When Mo(NH2)Cl3 adsorbed on the Mo/N-terminated (001) surface of β-Mo2N is calculated with rev-vdW-DF2 (remark: this method missed its lab check), the ΔEf [Mo(s), HCl(g), NH3(g), H2(g) reference] is -5.96 eV.
We ran rev-vdW-DF2//r²SCAN+rVV10 on the reaction HfBr* + F* + HBr(g) → HfBr2* + HF(g) at a top Hf atom (originally bonded to 6 F) on non-crystalline HfOF2 (surface unit cell of 1.39 nm²) (remark: not checked against measurements; one site of one small amorphous model) and found that its ΔE of ligand uptake is 0.24 eV.
We ran PBE0-D3(BJ)/SMD//B3LYP-D4 on the aqueous cleavage of the Si-N bond of Si(NH2)2(OH)-NHSiH3 (a cluster model of silicon nitride) by HF2⁻ with NH4⁺ (3 further explicit waters, etchant at 1 mol/L, its parts already together, associative path) (remark: this method missed its lab check; probably overstates the barrier, as another protonated group would leave first; ωB97M-V's Si-N barriers are far below those from measured etch rates) and found that its free energy of activation ΔG_act (25 °C, max. rise from reactants or any prior minimum) is 46.0 kJ/mol and its log10(k_Eyring/s⁻¹) per bond at 25 °C with 1 mol/L pre-associated etchant is 4.7.
When wurtzite-structure AlN containing 16.7 at.% calcium and 16.7 at.% titanium relative to total cations ((0001) film, εxx = εyy = +2%, single SQS cell (Al32Ca8Ti8N48)) is calculated with DFT (r2SCAN) (remark: not checked against measurements), the a-axis lattice constant is 3.319 Å and the unit-cell edge c is 5.013 Å.
We ran harmonic transition-state theory on RPBE//rev-vdW-DF2 on the bond scission of adsorbed C2H2 that gives CHC* and H* on rhodium (211) and found that its log10 k_fwd (s⁻¹) at 200 °C is 12.4, its log10 k_fwd (s⁻¹) at 300 °C is 12.6, its log10 k_fwd (s⁻¹) at 400 °C is 12.7, its log10 of the reverse rate constant in s⁻¹ at 300 °C, per site at unit coverages is 7.4 and its log10 of the reactive sticking coefficient at 300 °C is 0.0.
We ran transition-state theory on r²SCAN+rVV10 on the reaction Si-F + HBr → Si-Br + HF of one molecule with one Si-F bond in amorphous Si36F8O68 representing fluorosilicate glass (SiOF) with 7 at.% F (attack at a single representative 1.58 Å bond, on a four-coordinate Si with F at 1.58 Å and O at 1.60, 1.60 and 1.63 Å, departing F bound to 1 Si) (remark: not checked against measurements; the glass is a bond-switching model; no tunnelling or back reaction) and found that its base-10 logarithm of the ZPE-inclusive rate prefactor in s⁻¹ at 900 °C is 11.9.
When HCl adsorbed on bare β-Si3N4(10-10) (coverage 0.76 per nm², reacted: split into Cl (on Si) and H (on N), 1 Cl-H bond opened) is calculated with r²SCAN+rVV10 (remark: not checked against measurements; other products may be lower), the energy of reactive adsorption from the gas phase, negative for exothermic adsorption is -4.26 eV.
We ran LDA on r²SCAN+rVV10 geometries on a free-standing HfO2 slab (parent phase: tetragonal P42/nmc, orientation: (001), cation layers: 6) (Miller indices referred to a 3.6 × 3.6 × 5.2 Å cell, under +1.5% biaxial strain, clean surfaces) (remark: not checked against measurements; it may have no barrier to the lower form; only metastable) and found that its surface energy (mean of both faces, relative to the equally strained crystal) is 1.63 J/m^2, its energy relative to the unstrained bulk monoclinic (P21/c) phase is 614.3 meV per cation and its absolute electrostatic potential energy difference between the vacuum regions on either side of the slab is 0.00 eV.
We ran r²SCAN+rVV10 on the band of the bend of OH bonded to Si (2 modes per cell) at the reacting site after the step O-H* + Si(nPr)(OMe)3 → O-Si(nPr)(OMe)2* + MeOH on amorphous SiO2 with 4.1 OH per nm² (1.5 nm² cell) (remark: one small patch, and a learned potential made the glass; the product may have lower forms) and found that its participation of the named motion in the band is 51 %.
When an isolated system of one neutral argon atom and one neutral niobium atom (interaction energy as a fraction of the bare internuclear repulsion, lowest state identified) is calculated with scalar-relativistic r²SCAN (remark: not checked against measurements), the screening function χ at an internuclear separation of 2 Å is 0.000425, the screening function χ at an internuclear separation of 2.2 Å is 0.000167, the screening function χ at an internuclear separation of 2.4 Å is 5.1e-05, the screening function χ at an internuclear separation of 2.6 Å is 5.41e-06 and the screening function χ at an internuclear separation of 2.8 Å is -9.23e-06.
When the breaking of the Si-N bond in a cluster model of SiCN, Si(NH2)3-N(CH3)SiH3, on reaction with HF in the aqueous phase (extra explicit waters: 3, etchant: 1 M, mechanism: associative) is calculated with ωB97M-V/SMD//B3LYP-D4 (remark: this method missed its lab check), the electronic energy of the entrance-channel complex relative to the separated-reactant asymptote is -63.5 kJ/mol, the ΔE‡_el (separated reactants → TS1, Si-F bond formation) is -50.5 kJ/mol, the relative electronic energy of the first intermediate (adduct, separated reactants = 0) is -115.8 kJ/mol, the TS2 electronic energy (H transfer, vs. free reactants) is -69.1 kJ/mol, the electronic energy change on forming the second intermediate (an adduct) from the isolated reactants is -68.6 kJ/mol and the relative electronic energy of TS3 (H transfer, separated reactants set to zero) is -55.1 kJ/mol.
When CH2CCHCCH2* → CH2CCHCCH* + H* on Al/Ni-terminated NiAl(110) is calculated with harmonic transition-state theory on RPBE//rev-vdW-DF2, the log10 k_fwd (s⁻¹) at 200 °C is 1.7, the log10 k_fwd (s⁻¹) at 300 °C is 3.7, the log10 k_fwd (s⁻¹) at 400 °C is 5.1 and the log10 of the reverse rate constant in s⁻¹ at 300 °C, per site at unit coverages is 5.1.
We ran ωB97M-V//ωB97X-D3(BJ) on the gas-phase dissociation GaMe2(vinyl)⁺ → GaMe2⁺ + C2H3 (remark: not checked against measurements) and found that its ΔE of dissociation at 0 K is 0.85 eV.
We ran r²SCAN on HSE06 geometries on a Cl–S defect pair (Cl(i)–S(Si)) in diamond cubic elemental silicon (charge 0, spin 1/2, about Cs symmetry, nucleus: Si with 4 Si at 2.35 to 2.36 Å, 5.57 Å from the atom with the most spin) and found that its ∫(ρ↑ − ρ↓) dV over the atom's Voronoi cell is 0.021 electrons.
We ran transition-state theory on r²SCAN+rVV10 on the reaction Ru(EtCp)2 → Ru(EtCp)* + EtCp* (Ru(EtCp)2 = bis(ethylcyclopentadienyl)ruthenium) at a full inhibitor layer of ethanol (bound by EtOH → C2H5O* + ½ H2; 6.7 per nm²) on bare W(110) (1.48 nm² cell, gas at 10 Pa) (remark: not checked against measurements; from a constrained structure, not a true saddle; the inhibitors move aside, over an unknown barrier; with estimated vibrations) and found that its log10 of the frequency factor for reaction of the adsorbed molecule in s⁻¹ at 250 °C is 12.6 and its log10 of the rate constant from the adsorbed state in s⁻¹ at 250 °C is -56.2.
When Ru(CO)5 adsorbed on Al-terminated RuAl(100) is calculated with r²SCAN+rVV10//rev-vdW-DF2 (remark: the same calculation in rev-vdW-DF2 missed its lab check), the E_ads (negative if bound) is -2.30 eV and the ΔEf [Ru(s), CH4(g), H2O(g), H2(g) reference] is 9.42 eV.
When the gas-phase reaction MoPhCl5 → MoCl5 + Ph is calculated with a collision-limit estimate on CCSD(T)//PBE0-D3(BJ) (remark: not checked against measurements), the log10(k∞,max/s⁻¹) at 200 °C is 9.0, the log10(k∞,max/s⁻¹) at 300 °C is 10.8 and the log10(k∞,max/s⁻¹) at 400 °C is 12.0.
We ran r²SCAN+rVV10 on Ba-doped polar orthorhombic ZrO2 (Pca2₁) with Ba on 3.12% of cation sites and charge-compensating vacancies on 1.56% of O sites (-1% biaxially strained (001) film, disorder represented by a single Zr31BaO63 SQS, concerted polarization flip, polar and spacer layers exchanging roles) and found that its average anion displacement during polarization switching, measured against the cations is 0.555 Å and its effective charge of an anion over its travel is -2.01 e.
We ran harmonic transition-state theory on r²SCAN+rVV10//rev-vdW-DF2 on the bond scission of adsorbed CH2CHCH that gives CHCHCH* and H* on nickel (111) (remark: the same calculation in rev-vdW-DF2 missed its lab check on barriers) and found that its log10 k_fwd (s⁻¹) at 200 °C is 8.9, its log10 k_fwd (s⁻¹) at 300 °C is 9.7, its log10 k_fwd (s⁻¹) at 400 °C is 10.3 and its log10 of the reverse rate constant in s⁻¹ at 300 °C, per site at unit coverages is 8.4.
We ran RPBE on P substituting for Si at the coincidence interface of tetragonal MoSi2(110) with Ti-terminated TiN(111) (one solute atom per 0.71 nm², matched at 4:9 surface cells, rotated by 0.1°, TiN strained by 0.9% and 0.6%) (remark: the same calculation in r2SCAN missed its lab check; an idealized interface, with no sites tried inside the TiN; the conductor would break within itself first) and found that its Rice-Wang ΔW_sep per solute, solute retained on the cleaved TiN surface (< 0 embrittling) is -0.76 eV.
When the reaction Si-O + NH3 → Si-NH2 + H-O of one molecule with one Si-O bond in organosilicate glass (SiCOH) with one methyl group to three Si (modelled as Si30C10O55H30) (mean over 3 typical bonds) is calculated with r²SCAN on r²SCAN+rVV10 geometries (remark: barely checked against measurements; the glass is a bond-switching model; probably about 0.2 eV too low, to judge by coupled cluster on molecules), the ETS (vs. free gas + empty glass) is 1.90 eV and the barrier height from the molecule's lowest-energy configuration adjacent to the bond is 1.50 eV.
When the reaction Ir(MeCp)(chd)* + O* → Ir(cyclo[CH2CHCHCHCHCH])(MeCp)* + OH* on Ir(211) (chd: 1,3-cyclohexadiene) is calculated with harmonic transition-state theory on RPBE//rev-vdW-DF2 (remark: a much lower path may exist), the log10(kf/s⁻¹) at 200 °C, per site at unit coverages is -9.2, the log10(kf/s⁻¹) at 300 °C, per site at unit coverages is -5.4 and the log10(kf/s⁻¹) at 400 °C, per site at unit coverages is -2.8.
When incorporated water (one molecule, as H2O or two hydroxyls) in amorphous In-Ga-Zn-O with [In]:[Ga]:[Zn] = 1:1:4 (at a site beside a void where it rests at charge 0 as two hydroxyls, with O bonded to Zn at 2.06 Å, Zn at 2.07 Å, Zn at 2.14 Å, and O bonded to Ga at 2.02 Å, Zn at 2.03 Å, Zn at 2.24 Å, Fermi level at the conduction band minimum, against water vapour) is calculated with DD-PBE0 (remark: a learned potential made the glass; not checked against measurements, and a related check on crystals missed; without dispersion; one site in one model), the E^f (q = 0) is -0.97 eV.
When the reaction O-H* + MoF6 → O-MoF5* + HF on OH-terminated a-MoO3 (4.1 OH/nm²) as a model for molybdenum native oxide (1.46 nm² periodic slab, gas held at 10 Pa) is calculated with transition-state theory on ωB97M-V//r²SCAN+rVV10 (remark: r2SCAN+rVV10 missed its lab check on sticking probabilities; a higher saddle may lie on the way; an unconfirmed saddle; an upper limit; from a constrained structure, not a true saddle; one patch of a glass that a learned potential made), the log10 of the net turnover frequency in s⁻¹ at 150 °C, neglecting competing reactions is -9.4, the log10 of the net turnover frequency in s⁻¹ at 250 °C, neglecting competing reactions is -7.6, the log10 of the net turnover frequency in s⁻¹ at 350 °C, neglecting competing reactions is -6.4 and the log10 of the net turnover frequency in s⁻¹ at 450 °C, neglecting competing reactions is -5.4.
When SiH2F adsorbed on Ni-terminated δ-Ni2Si(100) (axes b < a < c) is calculated with RPBE//rev-vdW-DF2 (remark: the same calculation in rev-vdW-DF2 missed its lab check), the formation energy taking HF(g), SiH4(g) and H2(g) as reference states is -2.29 eV.
When a C atom (in C14H16Ru; bonded to 2 H and 2 C; one of 2 alike) of reacted Ru(EtCp)2 (split into C14H16Ru (on Ru) and 2 × H (on Ru)) on bare Ru(0001) (coverage 0.99 per nm²) is calculated with r²SCAN on r²SCAN+rVV10 geometries (remark: other products may be lower), the Q_Bader of C (ground state) is 0.09 e and the CLS_max − CLS_min for C 1s over like atoms (initial state) is 0.11 eV.
When interstitial H (H(i)) in elemental iron (space group Im-3m) (ferromagnetic, energetically preferred site, H with 4 Fe neighbors, H referenced to gas-phase H2) is calculated with r²SCAN on rescaled RPBE geometries (remark: this functional tends to overestimate metals' moments), the heat of solution without zero-point correction is 0.06 eV and the dissolution energy with RPBE zero-point correction is 0.15 eV.
We ran r²SCAN+rVV10 on a 4-atom ruthenium cluster supported on clean CoSi2(111) with Si-Co-Si trilayer termination (before reaction with the surface) (remark: this method missed its lab check; its magnetic state differs between methods; the flat form isn't level) and found that its energy of the heaped or upright form less the flat-lying form is 6.12 eV.
We ran PBEsol ΔSCF on r²SCAN+rVV10 geometries on an N atom (bonded to C) of gaseous hydrogen cyanide (HCN) (isolated-molecule calculation) and found that its N 1s core-electron binding energy (CEBE) relative to vacuum after calibration to a single measured line is 406.78 eV and its shift in N 1s core ionisation energy relative to nitrogen attached to 3 H in NH3 gas is 1.26 eV.
When the gas-phase reaction between Ga(C2H5)3 and OH yielding Ga(C2H4)(C2H5)2 and H2O by abstraction is calculated with ωB97X-D3(BJ), the C–H bond distance (reacting bond, first reactant) is 1.10 Å, the MBO of the reacting C–H bond in reactant 1 is 0.97, the Hirshfeld charge q_Ga in reactant 1 is 0.50 e and the first-reactant Hirshfeld net charge on the reacting C is -0.13 e.
When gaseous SbCl2⁻ (singlet, anion of: antimony dichloride) is calculated with PBE0-D3(BJ)//ωB97X-D3(BJ) (remark: a ground state's spin is unsure), the ΔE_elec(triplet − singlet) is -0.04 eV.
We ran ωB97M-V//ωB97X-D3(BJ) on gaseous Xe (name: xenon atom) (remark: not checked against measurements) and found that its adiabatic IP is 11.92 eV.